DFT results

silver copper sulfide (AgCuS) (Cmcm, No. 63); r2SCAN; electronic dielectric constant 9.99; wavenumber of the softest optical phonon 35 cm^-1; highest zone-centre vibrational frequency including the LO shift 311 cm^-1; frequency ω for in-phase motion of copper and its periodic copies 134 cm^-1
Li3Lu(BO3)2 (P-3, No. 147); HSE06; electronic dielectric constant 2.76; lowest zone-centre optical mode frequency 94 cm^-1; highest zone-centre vibrational frequency including the LO shift 1404 cm^-1; average polar-mode frequency ⟨ω⟩ 128 cm^-1
yttrium indium oxide (YInO3) (R3c, No. 161); r2SCAN; electronic dielectric constant 4.11; lowest zone-centre optical mode frequency 142 cm^-1; highest zone-centre vibrational frequency including the LO shift 615 cm^-1
CsPbPSe4 (Pnma, No. 62); r2SCAN; electronic dielectric constant 5.90
lanthanum oxyiodide (LaOI) (P4/nmm, No. 129); r2SCAN; electronic dielectric constant 4.28; wavenumber of the softest optical phonon 56 cm^-1; maximum phonon frequency ω_max 519 cm^-1
NaLi2Sb (Fm-3m, No. 225); r2SCAN; electronic dielectric constant 7.76; lowest zone-centre optical mode frequency 138 cm^-1; highest zone-centre vibrational frequency including the LO shift 310 cm^-1; average polar-mode frequency ⟨ω⟩ 147 cm^-1
CsZnSb (P63/mmc, No. 194); r2SCAN; electronic dielectric constant 9.30
TiGeO4 (Pmn21, No. 31); r2SCAN; electronic dielectric constant 5.38; lowest zone-centre optical mode frequency 107 cm^-1; highest zone-centre vibrational frequency including the LO shift 838 cm^-1; average polar-mode frequency ⟨ω⟩ 147 cm^-1
Cd3Sc2Ge3O12 (Ia-3d); r2SCAN; electronic dielectric constant 3.97; lowest zone-centre optical mode frequency 61 cm^-1; highest zone-centre vibrational frequency including the LO shift 827 cm^-1; average polar-mode frequency ⟨ω⟩ 117 cm^-1
titania (TiO2) (P2/m, No. 10); r2SCAN; electronic dielectric constant 6.58; wavenumber of the softest optical phonon -27 cm^-1; highest zone-centre vibrational frequency including the LO shift 820 cm^-1; maximum refractive index n over all polarization directions 2.74; largest principal Born effective charge of Ti 7.52 e; vs lab value: TiO2 (rutile, P42/mnm): electronic permittivity = 7.37 (weighted mean over directions)
silver(I) iodide (AgI) (P63/mmc, No. 194); r2SCAN; electronic dielectric constant 6.50; vs lab value: AgI (phase not stated): electronic permittivity = 4.9
lithium triborate (LiB3O5) (I-42d, No. 122); r2SCAN; electronic dielectric constant 2.03
CaTa4O11 (P6322, No. 182); r2SCAN; electronic dielectric constant 4.74; lowest zone-centre optical mode frequency 63 cm^-1; highest zone-centre vibrational frequency including the LO shift 908 cm^-1; average polar-mode frequency ⟨ω⟩ 167 cm^-1
2H-LiTaS2; r2SCAN; electronic dielectric constant 10.89; lowest zone-centre optical mode frequency 47 cm^-1; highest zone-centre vibrational frequency including the LO shift 465 cm^-1
sodium cyanate (NaOCN) (R3m, No. 160); HSE06; electronic dielectric constant 2.08; lowest zone-centre optical mode frequency 112 cm^-1; highest zone-centre vibrational frequency including the LO shift 2380 cm^-1
Li4CuSbO5 (C2/m, No. 12); r2SCAN; electronic dielectric constant 3.65; lowest zone-centre optical mode frequency 115 cm^-1; highest zone-centre vibrational frequency including the LO shift 790 cm^-1; wavenumber of the lowest infrared-active vibration 118 cm^-1; zero-frequency birefringence 0.84
lithium tetrafluoroaluminate (LiAlF4) (P4/mmm, No. 123); r2SCAN; electronic dielectric constant 1.63; lowest zone-centre optical mode frequency -147 cm^-1; highest zone-centre vibrational frequency including the LO shift 970 cm^-1
Na2ThTi3O9 (Pnma, No. 62); r2SCAN; electronic dielectric constant 5.22; wavenumber of the softest optical phonon -154 cm^-1; highest zone-centre vibrational frequency including the LO shift 936 cm^-1; largest principal Born effective charge of Ti 8.18 e; maximum refractive index n over all polarization directions 2.32
KCO2(NO3) (P1, No. 1); r2SCAN; electronic dielectric constant 1.98; lowest zone-centre optical mode frequency 43 cm^-1; highest zone-centre vibrational frequency including the LO shift 2412 cm^-1
Ca2ScNbO6 (P21/c, No. 14); r2SCAN; electronic dielectric constant 4.54; lowest zone-centre optical mode frequency 109 cm^-1; highest zone-centre vibrational frequency including the LO shift 793 cm^-1; average polar-mode frequency ⟨ω⟩ 188 cm^-1
KB5C (P4mm, No. 99); r2SCAN; electronic dielectric constant 5.72; lowest zone-centre optical mode frequency 225 cm^-1; highest zone-centre vibrational frequency including the LO shift 1270 cm^-1
hexagonal lithium zinc antimonide (P63mc, No. 186); r2SCAN; electronic dielectric constant 14.41; lowest zone-centre optical mode frequency 65 cm^-1; highest zone-centre vibrational frequency including the LO shift 266 cm^-1
rhombohedral double perovskite Ba2BiSbO6; r2SCAN; electronic dielectric constant 4.90; lowest zone-centre optical mode frequency 25 cm^-1; highest zone-centre vibrational frequency including the LO shift 684 cm^-1
Cu2GaAlS4 (I-4, No. 82); r2SCAN; electronic dielectric constant 6.65; lowest zone-centre optical mode frequency 83 cm^-1; highest zone-centre vibrational frequency including the LO shift 469 cm^-1; average polar-mode frequency ⟨ω⟩ 280 cm^-1